First-principles data

crystal, space group, system, method, remark, result
holes self-trapped as a peroxide in the +2 charge state in amorphous indium gallium oxide (In:Ga atomic ratio 3:1), -, on atoms no more than a few Å from an O site at the VB top that originally had one Ga–O bond of 2.03 Å and In–O bonds of 2.08 and 2.08 Å, HSE06, "a learned potential made the glass; not checked against measurements, and a related check on crystals missed; a single hole may be bound too weakly; one site in one model", effective correlation energy U_eff -0.71 eV
pair of neutral N and Cd atoms in vacuum, -, "lowest electronic state found, unrestricted calculation", scalar-relativistic r2SCAN, -, net number of unpaired spins at a separation of 1 Å 1; net number of unpaired spins at a separation of 1.1 Å 1; net number of unpaired spins at a separation of 1.2 Å 1; net number of unpaired spins at a separation of 1.3 Å 1; net number of unpaired spins at a separation of 1.4 Å 1; net number of unpaired spins at a separation of 1.5 Å 1
gas-phase dissociative electron attachment e⁻ + Me2S2 → CH3SSCH2⁻ + H, -, parent molecule: dimethyl disulfide, ωB97M-V//ωB97X-D3(BJ), not checked against measurements, reaction threshold energy from thermochemistry at 0 K 2.58 eV
RhSi, P213, "freestanding [110]-oriented nanowire, 0.86 nm in diameter,, 30-atom Rh15Si15 repeat unit", RPBE on rescaled r2SCAN geometries, not checked against measurements, "formation energy per atom relative to the parent bulk crystal at 0 K 0.634 eV atom⁻¹; energy relative to bulk, normalised to the nominal surface area (T = 0 K) 1.66 J m⁻²"
Rh, Fm-3m, "freestanding 0.76 nm thick membrane with (100) surface orientation, made, 4-atomic-layer film with current flowing along [011] at 300 K", r2SCAN, "not checked against measurements; magnetic here, unlike the bulk, perhaps spuriously; functionals differ widely on its moments", width-normalised ballistic conductance for a chemical potential shift of -0.2 eV 17.4 G₀/nm; width-normalised ballistic conductance for a chemical potential shift of -0.1 eV 16.4 G₀/nm; width-normalised ballistic conductance for a chemical potential shift of +0.1 eV 18.9 G₀/nm; width-normalised ballistic conductance for a chemical potential shift of +0.2 eV 19.8 G₀/nm
HI* + Cl* → HCl* + I* on Ru(0001) (7.9 Cl/nm² precoverage), -, cell cross-section 1.02 nm^2, harmonic transition-state theory on rev-vdW-DF2, "this method missed its lab check on clean surfaces' barriers; the barrier may be too high, as the path starts above the reactants' lowest state", "log10 kb (s⁻¹ per site, unit coverages) at 300 °C 0.5"
I/Cu(111) adlayer system with atomic I, -, cell cross-section 0.9 nm^2, r2SCAN+rVV10//rev-vdW-DF2, -, "average formation energy per adsorbate at a coverage of 7.8 nm⁻², relative to gas-phase I2 -1.67 eV"
beta-Si3N4, -, "C interstitial defect, overall spin moment 1 μB when the defect charge is +1, 2 μB when it is 0, metastable arrangement when it is 0", r2SCAN, this method missed its lab check, (1+/0) charge transition level above the VBM 2.27 eV; (1+/0) charge transition level below the CBM 2.72 eV
cubic AlAs, -, "Fe replacing Al, q = -1, spin state 2S = 4", HSE06 (partly with r2SCAN force constants) + T-matrix, not checked against measurements; the defect's scattering is probably a little low; a weak resonance can come from the cell's size; leaves out scattering by the defect's spin or reorientation, phonon frequency at the scattering resonance 2.2 THz
c-Si, -, "Mo interstitial defect, charge +1, spin 1/2, about C3v symmetry, nucleus: Si with 4 Si at 2.35 to 2.36 Å, 4.5 Å from the atom with the most spin, mean of 6 alike", HSE06, sensitive to the k-mesh; the isotropic part lacks core polarization, ²⁹Si principal hyperfine coupling constant (smallest in magnitude) 4.21 MHz; middle principal silicon-29 HFC value by magnitude 4.45 MHz; ²⁹Si A-tensor eigenvalue of greatest magnitude 5.29 MHz
displacement of H2O from [In(NH3)5(H2O)]³⁺ by NH3 to form [In(NH3)6]³⁺ in aqueous solution, -, -, DLPNO-CCSD(T)/CBS//B3LYP-D4 plus ωB97M-V/SMD solvation with no outer waters, the same calculation in ωB97M-V/SMD missed its lab check; the method's mean absolute error on like measurements is 9.5 log units, log stability constant (log₁₀ K) at 25 °C 4.4
gaseous PHMe, -, name: hydrido(methyl)phosphorus, ωB97X-D3(BJ), -, Hirshfeld partial charge on phosphorus 0.04 e; Hirshfeld net atomic charge of the lone H substituent at the central P -0.01 e; Hirshfeld (stockholder) charge of the coordinated methyl group -0.03 e; unpaired spin population on phosphorus from Hirshfeld analysis 0.88; Hirshfeld spin density on the terminal H of the central P atom 0.03; Hirshfeld spin population on CH₃ 0.09
hydroxyl-covered (0001) face of alpha-Al2O3 bearing 15.3 bridged OH groups per square nanometre, -, "B atom (bonded to 3 C, and to O of the surface) of intact adsorbed BMe3, surface concentration Γ = 0.73 nm⁻²", HSE06 ΔSCF on r2SCAN+rVV10 geometries, not checked against measurements, core-level B 1s binding-energy shift (relative to B bonded to 3 C in gaseous BMe3) -2.51 eV
4H-SiC, -, "O-Al pair (O(i)–Al(Si)), 4H, q = -1, Si site (4 × C at 1.88–1.89 Å)", r2SCAN, -, "Q_C (Bader, single atom at r = 1.9 Å from the defect centre) -2.77 e; 2-atom average of the C net atomic charge (Bader) at 2.1 Å from the defect center -2.76 e; Q_Si (Bader, single atom at r = 2.2 Å from the defect centre) 2.85 e; Q_C (Bader, single atom at r = 2.2 Å from the defect centre) -1.50 e; 2-atom average of the Si net atomic charge (Bader) at 2.5 Å from the defect center 2.76 e; 2-atom average of the Si net atomic charge (Bader) at 3.1 Å from the defect center 2.77 e"
pair of neutral Co and Pb atoms in vacuum, -, "lowest electronic state found, relative to the separated-atom limit", scalar-relativistic LDA, not checked against measurements, interatomic potential energy U(r) at r = 0.8 Å 476.2 eV; interatomic potential energy U(r) at r = 0.9 Å 292.9 eV
clean (100) surface of TiN, -, "reaction C6H6N* + H2 → aniline + H* at a full inhibitor layer of aniline (bound by aniline → C6H6N* + ½ H2; 4.5 per nm²), 1.78 nm² surface unit cell, gas-phase pressure of 10 Pa", transition-state theory on r2SCAN+rVV10, this method missed its lab check on layers' densities and losses, "log10 of the net rate per site in s⁻¹ at 150 °C, for this reaction in the absence of competing ones -12.3; log10 of the net rate per site in s⁻¹ at 250 °C, for this reaction in the absence of competing ones -8.4; log10 of the net rate per site in s⁻¹ at 350 °C, for this reaction in the absence of competing ones -5.8; log10 of the net rate per site in s⁻¹ at 450 °C, for this reaction in the absence of competing ones -4.0"
the reaction CH3C(CH)N* + O* → CH3C(C)N* + OH* on Co(0001), -, -, optB88-vdW//rev-vdW-DF2, not checked against measurements, "reaction energy relative to isolated adsorbed species, without coadsorbate interactions 0.39 eV"
dissociative electron capture by gaseous Al(CF3)Cl to give Al(CF3) + Cl⁻, -, -, B2GP-PLYP-D3(BJ)//ωB97X-D3(BJ), not checked against measurements, reaction threshold energy from thermochemistry at 0 K -0.11 eV
gaseous IrBr2⁻, -, "triplet, anion of: iridium dibromide", ωB97X-D3(BJ), -, harmonic wave number ν̃ of vibration 1 of 4 in order of increasing energy 63 1/cm; harmonic wave number ν̃ of vibration 2 of 4 in order of increasing energy 63 1/cm; harmonic wave number ν̃ of vibration 3 of 4 in order of increasing energy 208 1/cm; harmonic wave number ν̃ of vibration 4 of 4 in order of increasing energy 254 1/cm
"ZnEt2 adsorbed on Si0.5Ge0.5(100)-(2×1), with one H on each dimer atom", -, "coverage 0.82 × 10¹⁴ cm⁻², molecular state", rev-vdW-DF2//r2SCAN+rVV10, "not checked against measurements; one random arrangement of the alloy; at best metastable, as a reacted form is lower in r2SCAN+rVV10", Ead (negative values indicate attraction to the surface) -0.46 eV
amorphous In-Ga-Zn oxide (In:Ga:Zn = 2:2:1), -, "In atom (bonded to 6 O; 2.75 Å from the defect) at interstitial H (charge +1; as a hydroxyl; nearest metals In at 2.5 Å, In at 2.7 Å, In at 2.7 Å, In at 2.7 Å and Zn at 2.7 Å)", r2SCAN, "such values missed their lab check, which had only other elements; a learned potential made the glass; includes a lasting rearrangement of the glass", ¹¹⁵In quadrupolar coupling constant C_Q -227 MHz; asymmetry parameter of the nuclear quadrupole interaction 0.46
Cl interstitial in amorphous In-Ga-Zn-O (In:Ga:Zn = 10:1:1), -, "at a site where it rests at charge -1 as a chloride ion, with Cl bonded to Ga at 2.30 Å, In at 2.79 Å, In at 2.90 Å, In at 2.93 Å, Fermi level at the conduction band minimum, against ½Cl2", HISS, a learned potential made the glass; not checked against measurements; one site in one model; includes a lasting rearrangement of the glass, "E_form, charge state -1 -0.96 eV"
"TiO2 (anatase, 16 f.u.) with Ti partially replaced by 2 Sc and 1 Mo", -, "most stable of the configurations tested, unstressed P-4m2 structure, axes as in ideal anatase with a ≤ b", LDA, the same calculation in PBEsol on the r2SCAN+rVV10 structure missed its lab check, optical dielectric constant along the a axis 6.57; high-frequency dielectric constant along b 6.57; ε∞ (E ∥ c) 5.99
amorphous In-Ga-Zn oxide (In:Ga:Zn = 4:1:1), -, "O atom (bonded to 2 In and 1 Ga; 3.34 Å from the defect) at interstitial H (charge -1; as H on metal; nearest metals In at 1.8 Å, In at 2.5 Å, In at 2.9 Å, Zn at 3.3 Å and Zn at 3.5 Å)", r2SCAN, "not checked against measurements; a learned potential made the glass; usually not the lowest form at this charge; includes a lasting rearrangement of the glass; without the cell's charged background, about 0.2 eV higher per unit of positive charge; with the core hole its sign may differ", "O 1s binding energy shift in the initial-state approximation, relative to the O mean in the pristine film -0.01 eV; initial-state O 1s core-level binding energy shift relative to the same atom in the defect-free structure -0.04 eV"